DFT results

AlN(11-20) clean surface, reaction Si (adatom) + Al (top layer) → Si (top layer) + Al (adatom) (incorporation of an adatom), 1.07 nm² surface cell by r2SCAN+rVV10 -> average Si adatom–substrate bond length 2.36 Å
clean Mo(110) surface, surface Mo atom (bonded to 10 Mo, and to O and N of the adsorbate; level with the adsorbate-free surface's top heavy atom) beside intact adsorbed NO, 0.89 nm⁻² coverage by PBEsol ΔSCF on r2SCAN+rVV10 geometries -> Mo 3d5/2 XPS peak position on a Fermi-referenced binding-energy scale calibrated with one measured line 228.02 eV, ΔBE(Mo 3d5/2) vs. the substrate peak 0.12 eV